r2SCAN+D3(BJ) predicts that a tetragonal Y3AgZn2(110) slab [P4/mmm, no. 123] (5.0 Å thick) has an electron work function of 3.26 eV.

DFT-LDA gives orthorhombic BeZnSe2 [Pmn21, no. 31] a theoretical Eg^dir of 2.097 eV.

DFT-LDA gives Sr substituting for W in D019 WCo3 [P63/mmc] (1 in 6) a DOS within ~0.4 eV of EF of 1.094 states/eV per atom, a cell spin magnetic moment of 0.002 Bohr magnetons and a maximum local spin moment of 0.001 Bohr magnetons.

r2SCAN+D3(BJ)-ATM predicts that a 2D sheet of orthorhombic InGaS2Se [Cmc21, no. 36] (1L nanosheet) has an E_f of -0.79 eV atom⁻¹.

optB88-vdW gives tetragonal Ba2AgGa4Ge3 [P-4m2, no. 115] a DOS within ~0.4 eV of EF of 0.357 states/eV per atom.

r2SCAN meta-GGA predicts that rhombohedral In5NAs3Sb [R3m, no. 160] has a DOS within ~0.4 eV of EF of 0.079 states/eV per atom.

r2SCAN meta-GGA gives hexagonal Zr6ZnBi2 [P-62m, no. 189] an average volume per atom of 22.8 Å³/atom.

BLYP gives NaAg3ZrSe2S2 [Cmm2] an E_f of -0.85 eV atom⁻¹.

TM predicts that Nb-site Sn (site 2 of 2) in monoclinic MgGeNb2O8 [Cm, no. 8] (1 of 8 replaced) has a cell spin magnetic moment of 1.009 Bohr magnetons and a maximum local spin moment of 0.666 Bohr magnetons.

GGA-PBEsol predicts that Zn-site Nb (site 2 of 2) in α-zinc orthovanadate (1 of 6 replaced) has a cell spin magnetic moment of 3 Bohr magnetons and a maximum local spin moment of 0.537 Bohr magnetons.

r2SCAN meta-GGA gives the (110) surface of MgLa3Al2 [P4/mmm] (5.3 Å film) a DOS within ~0.2 eV of EF of 1.007 states/eV per atom.

MACE-MPA-0 (machine-learned potential) predicts that orthorhombic HfZr5VSb2 [Amm2, no. 38] has a bulk modulus B of 104 GPa.